DFT results

With r2SCAN ΔSCF on r2SCAN+rVV10 geometries, we obtain for a Cl atom (in Cl2MoO; bonded to Mo) of the adsorbed product of the step O-MoOCl3* + H → O-MoOCl2* + HCl (earlier: MoOCl4 binds at O-H and loses Cl as HCl) on α-cristobalite SiO₂(101) slab with single (Q3) silanols at a coverage of 4.9 nm⁻² (coverage 0.61 per nm²) (remark: its lab check passed, but had no case like this; the product may have lower forms) a core-level Cl 2p3/2 binding energy (from the vacuum level of the adsorbate-free surface, calibrated to one measured line) of 204.38 eV.

With PBEsol ΔSCF on r2SCAN+rVV10 geometries, we obtain for a Cl atom (bonded to Al; one of 3 alike) of intact adsorbed AlCl3 on (NH₂ + H)/Si(100)-(2×1) (one pair per dimer, all NH₂ on one side of the row) (coverage 0.85 per nm²) (remark: its lab check passed, but had no case like this) a core-level Cl 2p3/2 binding energy (from the vacuum level of the adsorbate-free surface, calibrated to one measured line) of 203.37 eV.

With HSE06 ΔSCF on r2SCAN+rVV10 geometries, we obtain for a Cl atom (bonded to Al; accepting 2 H bonds from O) of intact adsorbed AlCl on hydroxylated α-Al₂O₃(0001) (15.3 bridging OH/nm²) (coverage 0.73 per nm²) (remark: its lab check passed, but had no case like this; partly dissociated, with a bond stretched by over 18%) a core-level Cl 2p3/2 binding energy (from the vacuum level of the adsorbate-free surface, calibrated to one measured line) of 201.49 eV.

With RPBE ΔSCF on r2SCAN+rVV10 geometries, we obtain for a Cl atom (in Cl3OW; bonded to W) of reacted WOCl4 (split into Cl3OW (on Al and Ru) and Cl (on Al and Ru)) on bare, unpassivated (110) RuAl (coverage 1.00 per nm²) (remark: its lab check passed, but had no case like this; other products may be lower) a core-level Cl 2p3/2 binding energy (from the Fermi level, calibrated to one measured line) of 198.62 eV.

With r2SCAN ΔSCF on r2SCAN+rVV10 geometries, we obtain for a Cl atom (bonded to Si, and to Ru of the surface) of intact adsorbed SiCl4 on O-precovered Ru(0001) (0.25 ML, hcp sites, 2×2) (coverage 0.99 per nm²) (remark: its lab check passed, but had no case like this; at best metastable, as a reacted form is lower) a core-level Cl 2p3/2 binding energy (from the Fermi level, calibrated to one measured line) of 200.28 eV.

Calculations on a Cl atom (in Cl3Si; bonded to Si; one of 3 alike) of reacted SiCl4 (split into Cl3Si (on O) and Cl (on Hf)) on amorphous HfO₂ bearing 6.7 OH groups per square nanometer (coverage 0.84 per nm²) with HSE06 ΔSCF on r2SCAN+rVV10 geometries (remark: its lab check passed, but had no case like this; one small patch, and a learned potential made the glass; other products may be lower) yield a core-level Cl 2p3/2 binding energy (from the vacuum level of the adsorbate-free surface, calibrated to one measured line) of 205.12 eV.

With r2SCAN ΔSCF on r2SCAN+rVV10 geometries, we obtain for a Cl atom (bonded to Ir of the surface) of reacted TaCl5 (split into Cl4Ta (on Ir and O) and Cl (on Ir)) on Ir(111), with a quarter layer of O in fcc hollows (2×2) (coverage 0.98 per nm²) (remark: its lab check passed, but had no case like this; other products may be lower) a core-level Cl 2p3/2 binding energy (from the Fermi level, calibrated to one measured line) of 196.77 eV.